## CuAgAl2O4 (copper silver aluminum oxide) [#166], superlattice with 1/1 periodicity
DFT (r2SCAN) results
density ρ: 5.746 g/cc
mean nearest-neighbor separation: 1.918 Å
lattice constant a: 2.863 Å
lattice parameter c: 35.35 Å
mean interatomic distance between copper and its 2 nearest neighbouring atoms: 1.865 Å
mean interatomic distance between silver and its 2 nearest neighbouring atoms: 2.111 Å

## Nb2SiB [#194]
DFT (r2SCAN) results
density ρ: 6.435 g/cc
mean nearest-neighbor separation: 2.369 Å
lattice constant a: 3.282 Å
lattice parameter c: 12.43 Å
mean interatomic distance between boron and its 6 nearest neighbouring atoms: 2.278 Å

## CuHg2BSe2S2 [#81], superlattice with 2/2 periodicity
DFT (r2SCAN) results
density ρ: 6.925 g/cc
mean nearest-neighbor separation: 2.196 Å
lattice constant a: 5.668 Å
lattice parameter c: 10.41 Å
average distance between each S atom and its closest neighbour: 1.907 Å
average distance between each Se atom and its closest neighbour: 2.117 Å

## In2GaAlSb2As2 [Cm], 2 + 2 superlattice
DFT (r2SCAN) results
density ρ: 5.212 g/cc
mean nearest-neighbor separation: 2.564 Å
lattice constant a: 14.37 Å
cell length b: 4.328 Å
lattice parameter c: 7.492 Å
conventional-cell β: 100.2 °

## CVMo [#156], superlattice with 1/1 periodicity
DFT (r2SCAN) results
density ρ: 7.551 g/cc
mean nearest-neighbor separation: 2.054 Å
lattice constant a: 2.973 Å
lattice parameter c: 4.565 Å
mean interatomic distance between vanadium and its 3 nearest neighbouring atoms: 2.024 Å
mean interatomic distance between molybdenum and its 3 nearest neighbouring atoms: 2.114 Å

## intermetallic SrCaIr2 [#26]
DFT (r2SCAN) results
density ρ: 8.074 g/cc
mean nearest-neighbor separation: 2.685 Å
lattice constant a: 4.521 Å
cell length b: 5.543 Å
lattice parameter c: 8.406 Å
mean interatomic distance between calcium and its 13 nearest neighbouring atoms: 3.500 Å

## intermetallic SrCaAu2Zn2 [#14], superlattice with 2/2 periodicity
DFT (r2SCAN) results
density ρ: 8.070 g/cc
mean nearest-neighbor separation: 2.804 Å
lattice constant a: 9.136 Å
cell length b: 7.836 Å
lattice parameter c: 7.501 Å
conventional-cell β: 90.03 °

## Ca2Al2Ga2SnGe [#35], superlattice with 2/2 periodicity
DFT (r2SCAN) results
density ρ: 4.580 g/cc
mean nearest-neighbor separation: 3.014 Å
lattice constant a: 8.596 Å
cell length b: 8.981 Å
lattice parameter c: 8.732 Å
mean interatomic distance between gallium and its 12 nearest neighbouring atoms: 3.116 Å